compound & space group & case & method & defect formation energy [eV] \\
\hline
Ga2CO & P3m1 & neutral C vacancy, 36-atom cell, from the pure elements & DFT (PBE) & -0.63 \\